r2SCAN+D4 predicts that a (011)-oriented TiAsTe surface (No. 71) has a γ_surf of 0.5 J m⁻².

r2SCAN+rVV10 gives a (01-12)-oriented Pd3Ge4 surface (No. 166) a γ_surf of 1.2 J m⁻².

DFT (r2SCAN) predicts that a (0001)-oriented NaNiIO6 surface (No. 149) (spin polarisation off) (remark: may be polar) has a γ_surf of 0.9 J m⁻².

r2SCAN+rVV10 gives the (101) surface of SrCaTi2O6 (Cmcm) a γ_surf of 1.3 J m⁻².

DFT (r2SCAN) gives a (021)-oriented Fe3Ir5 surface (No. 65) a γ_surf of 2.8 J m⁻².

DFT (r2SCAN) predicts that the (111) surface of KBaBO3 (C2/m) has a γ_surf of 0.6 J m⁻².

r2SCAN+U gives a (010)-oriented Fe2P3O10 surface (No. 11) a γ_surf of 0.8 J m⁻².

DFT (r2SCAN) predicts that a (100)-oriented Zn2HfO4 surface (No. 12) has a γ_surf of 0.6 J m⁻².

DFT (r2SCAN) predicts that a (10-2)-oriented CaLaMgTaO6 surface (No. 4) has a γ_surf of 1.4 J m⁻².

r2SCAN+rVV10 predicts that a (331)-oriented antifluorite Rb2O surface has a γ_surf of 0.3 J m⁻².

DFT (r2SCAN) predicts that a (001)-oriented Ni3Pt2B2 surface (No. 12) (spin polarisation off) has a γ_surf of 1.8 J m⁻².

r2SCAN+rVV10 predicts that a (311)-oriented SbNS2F6 surface (No. 12) has a γ_surf of 0.2 J m⁻².

DFT (r2SCAN) gives a (001)-oriented BaCd2O3 surface (No. 71) a γ_surf of 0.8 J m⁻².

DFT (r2SCAN) gives a (110)-oriented Zr4Fe4Si7 surface (No. 139) a γ_surf of 2.2 J m⁻².

DFT (r2SCAN) gives a (010)-oriented Pb4TiO6 surface (No. 9) a γ_surf of 0.4 J m⁻².

DFT (r2SCAN) gives a (112)-oriented HfPtAu surface (No. 129) a γ_surf of 1.8 J m⁻².

r2SCAN+rVV10 gives a (210)-oriented SrPtSi surface (No. 198) a γ_surf of 1.3 J m⁻².

DFT (r2SCAN) gives the (101) surface of Au5CdAl2 (Immm) a γ_surf of 0.8 J m⁻².

r2SCAN+rVV10 gives a (01-15)-oriented Na3HgF6 surface (No. 146) (remark: perhaps lowered by a distortion) a γ_surf of 0.4 J m⁻².

DFT (r2SCAN) gives the (111) surface of BaP8 (P-1) a γ_surf of 0.6 J m⁻².

r2SCAN+rVV10 gives a (22-43)-oriented hexagonal TaSi2 surface a γ_surf of 2.5 J m⁻².

DFT (r2SCAN) gives the (10-13) surface of Li4MgAu (P6/mmm) a γ_surf of 0.6 J m⁻².

DFT (r2SCAN) gives the (11-20) surface of TaZn2 (P63/mmc) a γ_surf of 2.1 J m⁻².

r2SCAN+rVV10 predicts that a (02-21)-oriented CaRh3Ge7 surface (No. 167) has a γ_surf of 1.4 J m⁻².

DFT (r2SCAN) gives the (001) surface plane of LaYO2(O2) (No. 8) a γ_surf of 0.9 J m⁻².

DFT (PBEsol) predicts that a (001)-oriented Y4Pd3Ga16 surface (No. 123) has a γ_surf of 1.1 J m⁻².

DFT (r2SCAN) gives a (20-21)-oriented NiAs-type ScTe surface a γ_surf of 0.7 J m⁻².

DFT (r2SCAN) predicts that a (032)-oriented CaBiTaO5 surface (No. 61) has a γ_surf of 0.8 J m⁻².

DFT (r2SCAN) predicts that a (101)-oriented Ba2TiSi2O8 surface (No. 100) (remark: may be polar) has a γ_surf of 1.2 J m⁻².

DFT (PBEsol) predicts that a (12-32)-oriented V8Sn surface (No. 148) has a γ_surf of 2.5 J m⁻².

DFT (PBEsol) predicts that a (210)-oriented RbPO2F2 surface (No. 62) has a γ_surf of 0.1 J m⁻².

DFT (r2SCAN) predicts that a (10-1)-oriented IrGeAs surface (No. 14) has a γ_surf of 1.3 J m⁻².